DFT results

Calculations on KDyVCl₆ in P-31c with r2SCAN+U+rVV10 (remark: 4f levels left out) yield a distance to the convex hull of 29 meV per atom, a volumetric mass density of 3.03 g/cm3 and a non-4f contribution to the total magnetic moment of 3 μB per formula unit.
With r2SCAN+U, we obtain for CrPoO2 in R-3m a volume magnetization μ0M of 0.63 T and a degree of spin polarisation at the Fermi energy of 32 %.
Calculations on MgAu₆Ge in P4/mmm with DFT-r2SCAN yield a Fermi-level DOS projected onto Au 5d orbitals (per eV per Au atom) of 0.10, a Fermi-level DOS projected onto Ge 4s orbitals (per eV per Ge atom) of 0.077 and a Fermi-level DOS projected onto Ge 4p orbitals (per eV per Ge atom) of 0.67.
Calculations on TaZn in Cmme with DFT-r2SCAN yield an absorptive part of the interband relative permittivity at 3 eV of 19 and an absorptive part of the interband relative permittivity at 5 eV of 14.
With DFT-r2SCAN, we obtain for Sc6Ru5Si in Cmmm a plasma frequency ωp of 4.40 eV, an rms band velocity at the Fermi level of 4.97 ×10⁵ m/s, an interconnect figure of merit ρλ of 14.2 ×10⁻¹⁶ Ω m², a minimum plasma frequency of 3.84 eV, a ħω_p (max) of 5.10 eV and a resistivity × MFP along the best axis of 11.7 ×10⁻¹⁶ Ω m².
Calculations on La6RhSe5 in C2/m with r2SCAN+rVV10 yield an average La Bader charge of 1.55 e, an average Rh Bader charge of -1.97 e and an average Se Bader charge of -1.46 e.
Calculations on Li₇Nb₁₂O₂₄ in P-1 with DFT-r2SCAN yield an average Bader volume of Li of 3.1 Å3, an average Bader volume of Nb of 10.9 Å3 and an average Bader volume of O of 13.1 Å3.
Calculations on Li₃MnCl₆ in P2₁/c with r2SCAN+U yield a mh* (8° from c*) of 2.7 m_e and a hole eff. mass (b direction) of 38 m_e.